| Formula | Space group | Theory | Cell length a [Å] | c lattice constant [Å] |
|---|---|---|---|---|
| YScN2 | P-3m1 | DFT (r2SCAN) | 3.326 | 16.29 |